Within rev-vdW-DF2, NCCN adsorbed on the Ir (111) facet is found to have a net Bader charge on the adsorbate of -0.68 e, a work function change on adsorption (one adsorbate per 1.03 nm²) of 0.63 eV and a highest harmonic wavenumber of the adsorbate of 2203 cm-1.
Within rev-vdW-DF2, BBB on Co/Si-terminated CoSi(100) (remark: the surface itself rearranges; an adsorbed atom has sunk below the surface) is found to have a net Bader charge on the adsorbate of -1.48 e, a work function change on adsorption (one adsorbate per 1.17 nm²) of 0.26 eV and a highest harmonic wavenumber of the adsorbate of 935 cm-1.
Within r2SCAN+rVV10, Hf(NEt2)4 adsorbed on amorphous SiO2 with 4.1 OH per nm² (molecular adsorbate, areal density 0.34 nm⁻²) (remark: one small patch, and a learned potential made the glass; the surface is metastable, as it has a lower form; at best metastable, as a reacted form is lower in r2SCAN+rVV10) is found to have a net Bader charge on the adsorbate of 0.18 e and a vacuum level shift on adsorption of -0.46 eV.
Within r2SCAN+rVV10, O adatom on clean Au(111) (coverage of 0.86 nm⁻²) (remark: the real surface's reconstruction is left out) is found to have a net Bader charge on the adsorbate of -0.82 e, a work function change on adsorption of 0.17 eV and a magnitude of the adsorbate's Hirshfeld spin moment of 0.00 μB.
adsorption of BF3 on Ta-terminated θ-TaN(0001) (bare) (molecular adsorbate, areal density 1.12 nm⁻²) was studied in r2SCAN+rVV10 (remark: the surface is metastable, as it has a lower form), where its net Bader charge on the adsorbate equals -1.08 e and its work function change on adsorption equals -0.14 eV.
cyclo-C(C)CCHCHCH_ads at the Ni/Si-terminated NiSi(111) surface was studied in rev-vdW-DF2 (remark: the surface itself rearranges), where its net Bader charge on the adsorbate equals -2.79 e, its work function change on adsorption (one adsorbate per 1.16 nm²) equals -0.54 eV and its highest harmonic wavenumber of the adsorbate equals 3126 cm-1.
SiHCH3/MoSi2(10-11) (hexagonal phase, Si termination) was studied in rev-vdW-DF2, where its net Bader charge on the adsorbate equals -0.08 e, its work function change on adsorption (one adsorbate per 1.07 nm²) equals -0.49 eV and its highest harmonic wavenumber of the adsorbate equals 3034 cm-1.
Within r2SCAN+rVV10, MgCp2 adsorbed on bare monoclinic ZrO2(-111) (molecular adsorbate, areal density 0.75 nm⁻²) (remark: partly dissociated, with a bond stretched by over 18%) is found to have a net Bader charge on the adsorbate of 0.25 e and a vacuum level shift on adsorption of -0.05 eV.
CH3C(C)CHC(C)CH2 adsorbed on the Ru (0001) facet was studied in rev-vdW-DF2, where its net Bader charge on the adsorbate equals -1.09 e, its work function change on adsorption (one adsorbate per 1.02 nm²) equals -0.85 eV and its highest harmonic wavenumber of the adsorbate equals 3042 cm-1.
Within r2SCAN+rVV10, Ti(OMe)4 adsorbed on hydroxylated anatase TiO2(001), with 4.7 terminal OH per nm² (molecular adsorbate, areal density 0.78 nm⁻²) (remark: the real surface's reconstruction is left out) is found to have a net Bader charge on the adsorbate of 0.11 e and a vacuum level shift on adsorption of -0.86 eV.
MoH2Cp2 adsorbed on Mo(110) precovered with 4.6 NH per nm² (1.75 nm² surface supercell) was studied in rev-vdW-DF2, where its net Bader charge on the adsorbate equals -1.67 e, its work function change on adsorption equals -0.49 eV and its highest harmonic wavenumber of the adsorbate equals 3150 cm-1.
Within r2SCAN+rVV10, aniline adsorbed on bare Cu2O(111) (molecular adsorbate, areal density 0.81 nm⁻²) is found to have a net Bader charge on the adsorbate of 0.13 e and a vacuum level shift on adsorption of -0.83 eV.
Within r2SCAN+rVV10, CO adsorbed on bare wurtzite ZnO(10-10) (coverage 0.75 per nm², intact) is found to have a net Bader charge on the adsorbate of 0.03 e and a vacuum level shift on adsorption of -0.27 eV.
atomic N adsorbed on bare Ti(0001) (coverage 0.84 per nm²) was studied in r2SCAN+rVV10 (remark: the slab's magnetism is unchecked; the slab's magnetism is probably much exaggerated; some Bader basins are ill defined), where its net Bader charge on the adsorbate equals -1.56 e.
Within rev-vdW-DF2, Al(dmap) adsorbed on Ni(111) (dmap: 1-dimethylamino-2-propoxide) is found to have a net Bader charge on the adsorbate of 1.10 e, a work function change on adsorption (one adsorbate per 0.85 nm²) of -1.78 eV and a highest harmonic wavenumber of the adsorbate of 3028 cm-1.
Within r2SCAN+rVV10, enol-Hacac(ads) on pristine RuAl(110) (molecular adsorbate, areal density 1.00 nm⁻²) is found to have a net Bader charge on the adsorbate of -1.20 e and a work function change on adsorption of -0.95 eV.
Within r2SCAN+rVV10, SiMe2Cl2 adsorbed on bare Rh(111) (molecular adsorbate, areal density 1.01 nm⁻²) (remark: at best metastable, as a reacted form is lower in r2SCAN+rVV10) is found to have a net Bader charge on the adsorbate of 0.05 e and a work function change on adsorption of -1.56 eV.
CH3_ad on the Al3Sc(111) facet terminated by both Al and Sc in the presence of 16.4 preadsorbed aluminum atoms per nm² (1.16 nm² surface supercell) was studied in rev-vdW-DF2 (remark: the surface itself rearranges), where its net Bader charge on the adsorbate equals -0.70 e, its work function change on adsorption equals 0.05 eV and its highest harmonic wavenumber of the adsorbate equals 3015 cm-1.
Within r2SCAN+rVV10, PH3 adsorbed on unsupported graphene (molecular adsorbate, areal density 0.77 nm⁻²) is found to have a net Bader charge on the adsorbate of 0.00 e and a work function change on adsorption of -0.01 eV.
Within rev-vdW-DF2, SiN(C(CH3)(NCH3))(CH3)/Si-terminated NiSi2(111) is found to have a net Bader charge on the adsorbate of -0.28 e, a work function change on adsorption (one adsorbate per 1.15 nm²) of -1.67 eV and a highest harmonic wavenumber of the adsorbate of 3079 cm-1.
Within r2SCAN+rVV10, CH4 on hydroxylated rutile SnO2(110) (4.7 terminal OH, 4.7 bridging OH per nm²) (molecular adsorbate, areal density 0.78 nm⁻²) is found to have a net Bader charge on the adsorbate of 0.00 e and a vacuum level shift on adsorption of -0.01 eV.
Within rev-vdW-DF2, CH3CHCH adsorbed on the (111) facet of CoSi2 with Si as the terminating layer is found to have a net Bader charge on the adsorbate of -0.84 e, a work function change on adsorption (one adsorbate per 1.12 nm²) of -0.53 eV and a highest harmonic wavenumber of the adsorbate of 3014 cm-1.
AlH3(N(CH3)3) adsorbed on Al/Ni-terminated NiAl(110) precovered with 4.3 CO per nm² (0.94 nm² cell) was studied in rev-vdW-DF2, where its net Bader charge on the adsorbate equals 0.42 e, its work function change on adsorption equals -1.49 eV and its highest harmonic wavenumber of the adsorbate equals 3056 cm-1.
Within r2SCAN+rVV10, WCl6 on the 2×1 reconstructed Si(100) surface terminated by one H per dimer atom (molecular adsorbate, areal density 0.85 nm⁻²) (remark: the gap nearly closes, so it's sensitive to the cell and method) is found to have a net Bader charge on the adsorbate of -0.23 e and a vacuum level shift on adsorption of 0.46 eV.
Within rev-vdW-DF2, AlH3Br adsorbed on Al-terminated Al3Ta(110) is found to have a net Bader charge on the adsorbate of -1.48 e, a work function change on adsorption (one adsorbate per 1.4 nm²) of 0.35 eV and a highest harmonic wavenumber of the adsorbate of 1325 cm-1.
Within r2SCAN+rVV10, iPrOH adsorbed on TiN(111), with a full layer of O in the places of the next N, and H on one O in three (molecular adsorbate, areal density 1.08 nm⁻²) (remark: an idealized termination) is found to have a net Bader charge on the adsorbate of 0.03 e and a work function change on adsorption of -0.14 eV.
adsorbed SiClF on Si-terminated C54-TiSi2(111) was studied in rev-vdW-DF2, where its net Bader charge on the adsorbate equals -0.27 e, its work function change on adsorption (one adsorbate per 1.36 nm²) equals 0.24 eV and its highest harmonic wavenumber of the adsorbate equals 798 cm-1.
Within rev-vdW-DF2, Mo(NH3)F4 adsorbed on Mo/N-terminated β-Mo2N(001) is found to have a net Bader charge on the adsorbate of -1.17 e, a work function change on adsorption (one adsorbate per 1.08 nm²) of -1.08 eV and a highest harmonic wavenumber of the adsorbate of 3469 cm-1.
Within rev-vdW-DF2, CH adsorbed on Si-terminated IrSi(011) (axes b < a < c) is found to have a net Bader charge on the adsorbate of -0.93 e, a work function change on adsorption (one adsorbate per 1.57 nm²) of -0.07 eV and a highest harmonic wavenumber of the adsorbate of 3050 cm-1.
Within rev-vdW-DF2, SiH3SiHSiH3 adsorbate on Ni-terminated δ-Ni2Si(100) (lattice axes b < a < c) (remark: a bond is so stretched that an adsorbate may be little more than its pieces; some starts fell apart, so it may be short-lived) is found to have a net Bader charge on the adsorbate of 0.39 e, a work function change on adsorption (one adsorbate per 1.05 nm²) of -0.08 eV and a highest harmonic wavenumber of the adsorbate of 2132 cm-1.
Within r2SCAN+rVV10, SiHCl3 adsorbed on bare β-Ga2O3(010) (coverage 0.73 per nm², intact) (remark: the surface is metastable, as it has a lower form; at best metastable, as a reacted form is lower in r2SCAN+rVV10) is found to have a net Bader charge on the adsorbate of 0.28 e and a vacuum level shift on adsorption of 0.76 eV.
Within r2SCAN+rVV10, MeOH adsorbed on β-Si3N4(0001) with 6.0 OH and 6.0 NH per nm² (coverage 0.67 per nm², intact) (remark: the surface is metastable, as it has a lower form) is found to have a net Bader charge on the adsorbate of 0.03 e and a vacuum level shift on adsorption of -0.64 eV.